DFT results

Formula	Space group	System	experimental value	Functional	Remark	Result
trigonal CdLiRbO2	P3m1, no. 156	-	-	GGA-PBEsol	doubtful	average ε_∞ 4.240; orientationally averaged refractive index in the long-wavelength limit 2.059
Ga2Al2BP5	R3m	-	-	r²SCAN	doubtful	average ε_∞ 8.694; orientationally averaged refractive index in the long-wavelength limit 2.949
thortveitite-type Sc2Ge2O7	-	-	refractive index 1.847	GGA-PBEsol	-	average ε_∞ 3.888; orientationally averaged refractive index in the long-wavelength limit 1.972
monoclinic Tl2AgKO2	Cm, no. 8	in the unit cell of KNaTl2O2	-	GGA-PBEsol	doubtful	average ε_∞ 7.833; orientationally averaged refractive index in the long-wavelength limit 2.799
trigonal Ta2SrO6	P-31m, no. 162	-	-	GGA-PBEsol	-	average ε_∞ 4.077; orientationally averaged refractive index in the long-wavelength limit 2.019; birefringence n_∥ − n_⊥ relative to the optic axis -0.332
orthorhombic RbH2SeI	Pmma, no. 51	-	-	GGA-PBEsol	-	average ε_∞ 3.098; orientationally averaged refractive index in the long-wavelength limit 1.760
Sc2SiGeO7	Cm	-	-	EV93	-	average ε_∞ 3.556; orientationally averaged refractive index in the long-wavelength limit 1.886
rhombohedral BiCaSrSbO6	R3, no. 146	-	-	GGA-PBEsol	-	average ε_∞ 5.074; orientationally averaged refractive index in the long-wavelength limit 2.252; birefringence n_∥ − n_⊥ relative to the optic axis -0.111
MgTiN2	Pmmn	-	-	EV93	doubtful	average ε_∞ 8.728; orientationally averaged refractive index in the long-wavelength limit 2.954
Zn2SbN3	Cmc21	on the lattice of Zn2PN3	-	r²SCAN+D3(BJ)	doubtful	average ε_∞ 6.382; orientationally averaged refractive index in the long-wavelength limit 2.526
scheelite NbLuO4	-	-	-	r²SCAN+D3(BJ)	-	average ε_∞ 4.590; orientationally averaged refractive index in the long-wavelength limit 2.143; birefringence n_∥ − n_⊥ relative to the optic axis -0.078
pyrochlore Sc2Si2O7	-	-	Sc2Si2O7 (thortveitite, C2/m): refractive index 1.809 (single crystal, at 589 nm, greatest principal value)	r²SCAN	-	average ε_∞ 4.112; orientationally averaged refractive index in the long-wavelength limit 2.028; birefringence n_∥ − n_⊥ relative to the optic axis 0.000
monoclinic MoInO4F	C2/m, no. 12	+1.5% [001] uniaxial strain	-	r²SCAN	-	average ε_∞ 2.900; orientationally averaged refractive index in the long-wavelength limit 1.703
orthorhombic In4TlI5	Immm, no. 71	-	-	GGA-PBEsol	doubtful: differences from other cells or methods may come from unequal k-meshes, smearings or other settings	average ε_∞ 8.469
monoclinic AlBeSiPN2	Cc, no. 9	-	-	GGA-PBEsol	-	average ε_∞ 7.345; orientationally averaged refractive index in the long-wavelength limit 2.710
orthorhombic Ga4InAlP2As4	C222, no. 21	-	-	GGA-PBEsol	doubtful	average ε_∞ 12.18; orientationally averaged refractive index in the long-wavelength limit 3.490
cubic MoMgSrBaO6	F-43m, no. 216	at p = 15 GPa	-	r²SCAN	-	average ε_∞ 4.582; orientationally averaged refractive index in the long-wavelength limit 2.140; birefringence n_∥ − n_⊥ relative to the optic axis 0.000
orthorhombic Ba4P2O	Cmce, no. 64	biaxially strained by +0.5% in the (001) plane	-	GGA-PBEsol	doubtful	average ε_∞ 8.452; orientationally averaged refractive index in the long-wavelength limit 2.907
orthorhombic Au4Fr4Se3S	Imm2, no. 44	at p = 3 GPa	-	r²SCAN	-	average ε_∞ 4.882; orientationally averaged refractive index in the long-wavelength limit 2.210
rhombohedral InScS3	R3c, no. 161	-	-	r²SCAN+D3(BJ)-ATM	-	average ε_∞ 7.673; orientationally averaged refractive index in the long-wavelength limit 2.770; birefringence n_∥ − n_⊥ relative to the optic axis -0.020
tetragonal Cs2GeF2Cl4	I4/mmm, no. 139	at p = 2 GPa	-	r²SCAN+D3(BJ)	-	average ε_∞ 2.712; orientationally averaged refractive index in the long-wavelength limit 1.647; birefringence n_∥ − n_⊥ relative to the optic axis -0.066
rhombohedral BaSrAsCl	R3m, no. 160	-	-	GGA-PBEsol	doubtful	average ε_∞ 6.202; lattice thermal conductivity at 300 K, averaged over x, y and z 1.137 W m⁻¹ K⁻¹; in-plane (⊥ c) lattice thermal conductivity at 300 K 1.372 W m⁻¹ K⁻¹; c-axis phonon thermal conductivity κ_ph at T = 300 K 0.666 W m⁻¹ K⁻¹; average κ_L at 300 K (isotopically pure) 1.139 W m⁻¹ K⁻¹; orientationally averaged refractive index in the long-wavelength limit 2.490
orthorhombic TaIn2AsO8	Cmmm, no. 65	-	-	GGA-PBEsol	doubtful	average ε_∞ 5.258; orientationally averaged refractive index in the long-wavelength limit 2.293
monoclinic SnPbCa2O6	P21/c, no. 14	-	-	r²SCAN	-	average ε_∞ 4.640; orientationally averaged refractive index in the long-wavelength limit 2.154